| Formula | System | Theory | Remark | log10 of the reaction rate per free site (s⁻¹) from the gas phase at 1 Torr and 100 °C | log10 of the reaction rate per free site (s⁻¹) from the gas phase at 1 Torr and 200 °C | log10 of the reaction rate per free site (s⁻¹) from the gas phase at 1 Torr and 300 °C | log10 of the reaction rate per free site (s⁻¹) from the gas phase at 1 Torr and 400 °C | log10 of the rate constant (s⁻¹) for reaction from the adsorbed state at 100 °C | log10 of the rate constant (s⁻¹) for reaction from the adsorbed state at 200 °C |
|---|---|---|---|---|---|---|---|---|---|
| low-cristobalite SiO2(101) carrying 4.9 single (Q³) SiOH groups per 100 Å² | reaction O-WF5* + MeNH2 → O-WF4(NHMe)* + HF (co-reactant's ligand exchange; following O-H* + WF6 → O-WF5* + HF; the grafted W is bonded to one O of the surface), cell area 1.63 nm² | transition-state theory on HSE06-D3(BJ)//r2SCAN+rVV10 with a ωB97M-V cluster correction | r2SCAN+rVV10 missed its lab check on barriers; a higher saddle may lie on the way; the products lie above the transition state | 0.7 | 0.8 | 0.9 | 0.9 | 1.9 | 4.5 |